Task: estimate the r²SCAN result for a neutral O vacancy defect in Ir3PtPb4O14 in No. 12.
Answer: change of the net moment by a vacancy 0.00 μB

Q: What does r²SCAN give for bismuth(III) oxide in No. 227?
A: The density is 8.53 g/cm³ and the cohesive energy is 3.83 eV/atom.
When Bi2O3 (P21/c) is measured, the cohesive energy is 1735.6 kJ/mol, or 3.5977 eV per atom (298 K, enthalpy of atomisation at 298.15 K). When Bi2O3 (α, P21/c) is measured, the density is 9.39 g/cm³.

Task: estimate the r²SCAN result for the (10-11) Fe5Si3 surface in No. 193.
Answer: work function 4.5 eV

Task: estimate the r²SCAN result for InTlZr12C6Te4 in No. 174.
Answer: calculated band gap 0.0 eV

Task: estimate the r²SCAN result for Ga2NiW3C in No. 227.
Answer: net moment 0.0 μB/atom

Q: What does PBEsol give for Sn2Hf6C in No. 225?
A: The density is 12.68 g/cm³, the energy above competing phases is 73 meV/atom and the states at Fermi level is 0.17 per eV per atom.

Q: What does r²SCAN give for the (211) barium metatantalate surface in No. 225?
A: The surface energy is 1.1 J/m2.

Task: estimate the HSE06 result for Be3SeS2 in No. 36.
Answer: calculated least direct gap 3.94 eV, calculated band gap with spin-orbit coupling 3.68 eV, density 3.09 g/cm³ and energy above competing phases 23 meV/atom

Task: estimate the r2SCAN+U result for Rb2NaCrF6 in Fm-3m (remark: the magnetic order is undecided).
Answer: largest atomic moment 2.41 μB, magnetisation 0.24 T and lead of parallel spins over the best other order -0.2 meV per magnetic atom

Task: estimate the HSE06 result for K5PS in P63/mmc.
Answer: calculated least direct gap 1.21 eV

Task: estimate the r²SCAN result for Ta4B2C3 in No. 187 (rich: C).
Answer: surface energy of the lowest termination of the easiest face at the C-rich limit 2.35 J/m² and work function of the lowest termination of the easiest face at the C-rich limit 6.32 eV

Task: estimate the HSE06 result for Pt3Zn2O8 in No. 212.
Answer: calculated least direct gap 2.48 eV

Task: estimate the r²SCAN result for Cs4B5C25 in No. 38.
Answer: energy above competing phases 20 meV/atom

Task: estimate the DD-RSH-CAM with spin-orbit coupling result for In7AsP6 in No. 146.
Answer: calculated excess of the least direct gap over the band gap by DD-RSH-CAM 0.00 eV

Task: estimate the r²SCAN result for Zr10Hf5YO29Cl in No. 1.
Answer: density 7.00 g/cm³ and cohesive energy 7.39 eV/atom

Task: estimate the r²SCAN result for IrMo2O6 in P42/mnm.
Answer: energy above competing phases 140 meV/atom and states at Fermi level 0.22 per eV per atom